According to HSE06 on r2SCAN geometries, an O atom (bonded to 2 In and 2 Zn; 3.84 Å from the defect) at interstitial H (charge -1; as a hydroxyl; nearest metals Zn at 2.3 Å, Zn at 2.4 Å, In at 2.8 Å, Zn at 3.0 Å and In at 3.0 Å) in amorphous In-Zn oxide (In:Zn = 1:2) (remark: such values missed their lab check; a learned potential made the glass; it may ionize in a larger cell; metals trap two of the electrons, and in HSE06 such forms are almost never as stable as charge +1; the sign means little, as η is near 1) has a nuclear quadrupole coupling constant C_Q of ¹⁷O of -2.23 MHz.
According to r2SCAN molecular dynamics, the recoil ejection of F from the surface of initially bare Mo(110), then modified (added F: 3.6 per nm²) (kick along the outward normal to the F atom, which has 3 F-Mo bonds to the surface and is outermost, 0.84 nm² cell at 0 K, one trajectory after a recoil of 5.69 eV) (remark: the fragment may still share charge with the slab where its flight was stopped) has a highest force resisting the escape of F from the surface of 2.60 eV/Å, a displacement of F along the outward surface normal at the maximum restoring force of 0.80 angstrom, an ejection angle from the surface normal as the F clears the surface of 7 °, a kinetic energy of the outgoing fluorine atom transverse to the surface normal as it comes free of 0.02 eV, an E_k(slab) when the F gets clear of the surface of 0.09 eV and a max atomic displacement (slab atoms, at the time of F escape) of 0.14 angstrom.
According to rev-vdW-DF2, the band of the O-H stretch of weakly hydrogen-bonded OH bonded to three La (the higher in wavenumber of 2 such; one mode per cell) at the reacting site before the step O-H* + O-HfCl3* → (O)2HfCl2* + HCl (earlier: HfCl4 binds at O-H and loses Cl as HCl) on hydroxylated (0001) surface of hexagonal La2O3 with 10.0 OH groups per square nanometer (supercell cross-section 1.2 nm²) (remark: one of several forms of this termination) has a mean bond distance of the stretching bonds of 0.975 angstrom.
According to PBEsol on rescaled r2SCAN geometries, S migration by the interstitial mechanism in MoSi2 (space group I4/mmm) (remark: not checked against measurements) has a classical energy barrier to three-dimensional migration (no ZPE) of 1.20 eV and a migration energy E_m for three-dimensional diffusion including r2SCAN ZPE of 1.16 eV.
According to DFT (r2SCAN), WC (tungsten carbide) (space group P-6m2, No. 187) (WC structure, (10-10) biaxial tension, equal in-plane strains, zero out-of-plane normal stress) (remark: past the first instability in r2SCAN) has an ε_⊥ at biaxial strain ε_∥ = 12% of -5.3 %, an ε_⊥ at biaxial strain ε_∥ = 14% of -6.2 %, an ε_⊥ at biaxial strain ε_∥ = 16% of -7.0 %, an ε_⊥ at biaxial strain ε_∥ = 17% of -7.5 % and an ε_⊥ at biaxial strain ε_∥ = 18% of -8.5 %.
At the LAK on r2SCAN geometries level, an In atom (bonded to 5 O; 3.32 Å from the defect) at interstitial H (charge -1; as H on metal; nearest metals Zn at 1.7 Å, Zn at 1.8 Å, Ga at 3.1 Å, Zn at 3.1 Å and Ga at 3.2 Å) in amorphous InGaZnO_x (In/Ga/Zn molar ratio 3/2/1) (remark: such values missed their lab check, which had only other elements; a learned potential made the glass; usually not the lowest form at this charge) shows a C_Q (e²qQ/h) of ¹¹⁵In of 169 MHz.
According to DFT (r2SCAN), one H atom captured by the Hf monovacancy in HfB2 (hafnium diboride) (space group P6/mmm, No. 191) (nearest neighbors of H: 1 B) has a Bader charge on H of -0.42 e and a volume of the H atom's Bader basin of 4.5 Å^3.
At the HSE06 (relaxed in HSE06) + transition-state theory with r2SCAN prefactors level, amorphous indium gallium zinc oxide (In:Ga:Zn = 5:1:3 in atomic ratio) with interstitial hydrogen (per-site values, averaged) (remark: a learned potential made the glass; not checked against measurements) shows a log10(k/s⁻¹) for the lowest-barrier proton transfer between O atoms at 250 °C, q = +1 of 6.6.
According to r2SCAN-D4/SMD//B3LYP-D4, the aqueous cleavage of the Si-O bond of Si(OH)3-OPO(OH)2 (a cluster model of phosphosilicate glass) by F⁻ with NH4⁺ (associative route in 1 M pre-associated etchant with 3 extra explicit solvent waters) (remark: this method missed its lab check) has a complexation free energy at 25 °C (reactant complex minus separated reactants) of -38.5 kJ mol⁻¹, a Gibbs energy of activation Δ‡G for TS1 measured from the isolated reactants (formation of the Si-F bond, 25 °C) of -4.5 kJ mol⁻¹, a G(adduct intermediate) − G(separated reactants) at 25 °C of -39.4 kJ mol⁻¹, a G(TS2) − G(separated reactants) for the Si–O bond-breaking step at 25 °C of -31.6 kJ mol⁻¹ and a ΔG(separated reactants → product complex) at 25 °C of -56.7 kJ mol⁻¹.
At the r2SCAN+rVV10 level, the band of the Si-O stretch of O bonded to B and Si (mixed with the bend of OH bonded to Si; motion of the slab's own bonds; one mode per cell) at the reacting site after the step O-H* + BCl3 → O-BCl2* + HCl on (101) surface of α-cristobalite SiO2 with 4.9 Q³ silanols/nm² (supercell cross-section 1.6 nm²) (remark: the product may have lower forms) shows a mean bond distance of the stretching bonds of 1.639 angstrom, a Cartesian IFC between the bonded atoms in the bond direction of 21.4 eV/Å² and a contrib. of named motion to band of 29 %.
According to r2SCAN+rVV10 with PBEsol's Born charges and ε∞, perovskite NaNbO3 (stress-free, space group Cc, pseudocubic axes a ≤ b ≤ c, single domain at 0 K and fixed strain) (remark: this method missed its lab check; functionals give different space groups; the cell is polar, so this may be a frozen ferroelectric's response; its force constants are noisier than usual) has a ΔP_a at E = 1 MV/cm (softer polarity) of 4.01 μC cm⁻² and an energy storage density at 1 MV/cm along the a axis, in the softer sense of 2.21 J/cm³.
At the rev-vdW-DF2 level, solid Ru(C17H29)(CO)2H (C17H29 has SMILES CC(C)c1c[c-](C(C)C)c(C(C)C)c1C(C)C) (crystalline molecular solid, C2/c, 4 formula units per primitive unit cell, crystallographic disorder removed in the model) (remark: this method missed its lab check on differences between like compounds; melting and decomposition are ignored; this method overstates metal-organics' vapor pressures, on average over tenfold; this functional's sublimation energies depend on the pseudopotentials) shows a log10 VP (Pa, 25 °C) of -2.8, a log10 VP (Pa, 75 °C) of 0.1, a log10 VP (Pa, 125 °C) of 2.3, a log10 VP (Pa, 175 °C) of 3.9 and a temperature for a sublimation pressure of 1 Torr of 394 K.